Simulation summary

crystal & system & functional & remark & potential energy change at 0.1 fs [eV] & potential energy change at 1 fs [eV] & potential energy change at 1.9 fs [eV] & potential energy change at 2.8 fs [eV] & potential energy change at 3.8 fs [eV] & potential energy change at 4.7 fs [eV] \\
\hline
bare W(110) & one impact of a neutral 25 eV H atom, incident along the normal, on a line that passes 0.87 Å from W at the top and 0.84 Å from W 2.1 Å below the top, slab at 0 K, depths below the host's highest atom, negative above it & r²SCAN molecular dynamics & one trajectory, not a mean; leaves out the loss to the electrons, which may be larger & -0.57 & -1.73 & -2.35 & 1.93 & 4.92 & -1.11 \\